Simulation summary

PBE run on Cd2Mg3O6Zn (Cm) finished: mixing enthalpy with respect to Cm CdZn2O3 and Cm CdMg2O3 = -3.181 meV atom⁻¹